Computed values

crystal & symmetry & system & method & remark & result & lab value \\
\hline
Ga$_{4}$FeCuO$_{8}$ & P$\bar{1}$ & - & r²SCAN+U & - & magnetic moment per atom 0.00 μB/atom & - \\
Al$_{2}$SrBa$_{2}$N$_{4}$ & Fmmm & - & r2SCAN & - & calculated minimum direct band gap 0.49 eV & - \\
B$_{34}$O$_{9}$S$_{28}$ & P1 & - & r²SCAN+rVV10 & - & magnetic moment per atom 0.00 μB/atom & - \\
cadmium bromide & Pnnm & - & r²SCAN+rVV10 & - & bulk modulus B 35 GPa & - \\
CrSr$_{3}$F$_{8}$ & Immm & - & r²SCAN+U & - & largest site-resolved magnetic moment 2.93 μ_B; saturation magnetisation μ_0M_s 0.00 T; energy gain of the FM state over the most stable alternative spin configuration -32.6 meV per magnetic atom & - \\
LaYNiS5 & Pmc21 & - & r²SCAN+rVV10 & - & formation energy per atom -1.62 eV per atom & - \\
MnPb$_{2}$O$_{4}$ & P$\bar{4}$2$_{1}$c & - & PBEsol+DMFT at 600 K, paramagnetic & - & largest instantaneous local magnetic moment along one axis from DMFT 3.15 μ_B; max. long-lived local moment m$_{z}$ (DMFT, PM phase) 2.95 μ_B; DMFT band gap in the paramagnetic phase 2.0 eV & - \\
CaZr5C3 & P-3 & - & r2SCAN & the magnetic order is undecided & magnetic moment per atom 0.02 μB/atom & - \\
CaFe2Si2 & I4/mmm & (104) surface & r2SCAN & - & WF 3.54 eV & - \\
germanium monoxide & Cmcm & non-spin-polarized & r²SCAN+rVV10 & - & formation energy per atom -1.05 eV per atom & GeO (phase not stated): formation enthalpy = -262 kJ/mol (298 K) \\
CaAl2TaS6 & P1 & - & r2SCAN & the magnetic order is undecided & largest site-resolved magnetic moment 0.31 μ_B; saturation magnetisation μ_0M_s 0.01 T; unsigned degree of spin polarisation at E$_{F}$ 7 %; energy gain of the FM state over the most stable alternative spin configuration 0.0 meV per magnetic atom & - \\
zinc-blende indium arsenide & F$\bar{4}$3m & (331) surface plane & r²SCAN+rVV10 & - & surface formation energy 0.89 J/m2 & InAs (F-43m): surface energy = 0.43 J/m² (single crystal, (110) face, indentation) \\
Ni$_{2}$CoP & P4$_{2}$/n & - & r²SCAN+rVV10 & the magnetic order is undecided & largest site-resolved magnetic moment 1.70 μ_B; saturation magnetisation μ_0M_s 0.00 T; unsigned degree of spin polarisation at E$_{F}$ 0.00 %; energy gain of the FM state over the most stable alternative spin configuration -3 meV per magnetic atom & - \\
Ti$_{2}$ZnBaN$_{4}$ & P6$_{3}$22 & - & r2SCAN & - & magnetic moment per atom 0.00 μB/atom & - \\
ordered In$_{0.5}$Ga$_{2.5}$N$_{2}$ & C2/m & - & r2SCAN & - & formation energy per atom -0.48 eV per atom & - \\
SnNi$_{2}$Cd$_{3}$O$_{7}$ & R$\bar{3}$m & - & r²SCAN+U & - & mean atomic volume 16.4 Å³/atom & - \\
Co5Al2Te3 & P-3m1 & - & r²SCAN+rVV10 & the magnetic order is undecided & largest site-resolved magnetic moment 2.12 μ_B; saturation magnetisation μ_0M_s 0.20 T; unsigned degree of spin polarisation at E$_{F}$ 10 %; energy gain of the FM state over the most stable alternative spin configuration 0.0 meV per magnetic atom & - \\
PdCrSe3 & P21/m & - & r²SCAN+rVV10 & - & formation energy per atom -0.52 eV per atom & - \\
Nb$_{4}$Gd$_{3}$O$_{3}$ & C2/m & - & r2SCAN & - & ρ 8.16 g/cm³; energy above the convex hull of competing phases 85 meV/atom; cohesive energy E$_{c}$ 6.41 eV per atom; DOS(E$_{F}$) 0.59 per eV per atom & - \\
CuLaBa$_{3}$As$_{4}$ & Pmn2$_{1}$ & non-spin-polarized & r2SCAN & - & calculated minimum direct band gap 0.16 eV & - \\
TaSr$_{4}$P & P4/nmm & - & r2SCAN & - & largest site-resolved magnetic moment 0.08 μ_B; saturation magnetisation μ_0M_s 0.00 T; unsigned degree of spin polarisation at E$_{F}$ 0.00 %; energy gain of the FM state over the most stable alternative spin configuration -125 meV per magnetic atom & - \\
ordered Hf$_{0.5}$Zr$_{1.5}$C & R$\bar{3}$m & non-spin-polarized & r2SCAN & - & mean atomic volume 17.1 Å³/atom & - \\
NiBBi & Pnma & - & r²SCAN+rVV10 & - & magnetic moment per atom 0.00 μB/atom & - \\
RhSc$_{3}$B$_{2}$ & Pmmm & - & r2SCAN & - & mean atomic volume 14.7 Å³/atom & - \\
VCd$_{4}$Li$_{3}$S$_{8}$ & P$\bar{4}$ & - & r2SCAN & - & mean atomic volume 23.0 Å³/atom & - \\
ordered Ba$_{0.375}$Sr$_{1.625}$AlRuO$_{6}$ & R3m & - & r2SCAN & - & magnetic moment per atom 0.00 μB/atom & - \\
WPtCl$_{6}$ & P$\bar{1}$ & - & HSE06+D3 & - & calculated energy band gap 1.19 eV & - \\
MoY$_{2}$O$_{5}$ & C2/m & - & r2SCAN & - & ρ 5.56 g/cm³; energy above the convex hull of competing phases 22 meV/atom; cohesive energy E$_{c}$ 6.76 eV per atom & - \\
FeSi3 & Pbam & - & r2SCAN & - & ρ 4.38 g/cm³; energy above the convex hull of competing phases 85 meV/atom; cohesive energy E$_{c}$ 4.80 eV per atom; DOS(E$_{F}$) 0.16 per eV per atom & - \\
SnSc$_{2}$Se$_{5}$ & C2/m & - & r²SCAN+rVV10 & - & ρ 4.96 g/cm³; energy above the convex hull of competing phases 44 meV/atom; cohesive energy E$_{c}$ 4.53 eV per atom & - \\
CoFe$_{3}$Li$_{4}$As$_{4}$ & P$\bar{4}$2m & - & r2SCAN & - & shear modulus μ 37 GPa; E-modulus 90 GPa & - \\
TiCF$_{7}$ & I4/mmm & - & r²SCAN+U+rVV10 & the magnetic order is undecided & largest site-resolved magnetic moment 0.68 μ_B; saturation magnetisation μ_0M_s 0.11 T; energy gain of the FM state over the most stable alternative spin configuration 0.0 meV per magnetic atom & - \\